Calculated properties

## substitutional Ge on the S site in freestanding 2H-WS2 monolayer
rev-vdW-DF2 results
remark: such values missed their lab check
(-2/-1) level relative to the valence band maximum: 1.96 eV
(-2/-1) level's depth below the conduction band minimum: -0.10 eV
absolute (-1/-2) transition level (vacuum level = 0): -3.97 eV

## sinoite (Si2ON2), As interstitial (As(i))
DD-RSH-CAM results
remark: a lower state may be missing; the host's gap may be too wide; this method missed its lab check
(+2/+3) level relative to the valence band maximum: 1.10 eV
(+2/+3) level's depth below the conduction band minimum: 7.01 eV
(+1/+2) level relative to the valence band maximum: 2.62 eV
(+1/+2) level's depth below the conduction band minimum: 5.49 eV
(0/+1) level relative to the valence band maximum: 4.42 eV
(0/+1) level's depth below the conduction band minimum: 3.69 eV

## monoclinic GaAl7N8 in Cm, P replacing Al (PAl), ordered alloy, Wyckoff position 4b, coordinated by 4 N at an average distance of 1.89 Å
DD-RSH-CAM results
(0/+2) level relative to the valence band maximum: 4.55 eV
(0/+2) level's depth below the conduction band minimum: 1.44 eV
(-2/0) level relative to the valence band maximum: 5.27 eV
(-2/0) level's depth below the conduction band minimum: 0.72 eV

## wurtzite BeO, Co interstitial (Co(i))
r²SCAN with HSE06 band edges results
remark: a lower state may be missing; less sure for a partly filled d or f shell; a charge may not be stable; the host's gap may be too narrow
(-2/-1) level relative to the valence band maximum: 8.81 eV
(-2/-1) level's depth below the conduction band minimum: 0.75 eV

## monoclinic HfO2 in P21/c, interstitial Mo, net spin 1 μB at charge +3 and 2 μB at charge +2, in a metastable form at charge +3
HISS results
remark: this method missed its lab check
(+2/+3) level relative to the valence band maximum: 3.08 eV
(+2/+3) level's depth below the conduction band minimum: 3.49 eV

## c-Si, Cl interstitial (Cl(i))
HSE06 + a hydrogenic model with r²SCAN's band mass results
remark: a lower state may be missing; this method missed its lab check
(0/+1) level relative to the valence band maximum: 1.11 eV
(0/+1) level's depth below the conduction band minimum: 0.03 eV

## N-doped amorphous Ga-Zn-O (one N_O, Ga:Zn = 5:1), Ga–O bond distances of 1.86, 1.89 and 1.98 Å at this oxygen site before the defect is introduced
r2SCAN meta-GGA results
remark: a learned potential made the glass; not checked against measurements, and a related check on crystals missed; one site in one model; may include the glass's own relaxation
(-1/+1) level relative to the valence band maximum: 0.62 eV

## baddeleyite (ZrO2), Sn replacing Zr (SnZr), lowest-energy configuration for each charge state
HSE06 hybrid DFT results
remark: not checked against measurements
(-2/0) level relative to the valence band maximum: 4.44 eV
dε(0/-2)/dP, referenced to the VBM: 43 meV/GPa
rate of change with pressure of EC − ET for the (0/-2) level: -47 meV/GPa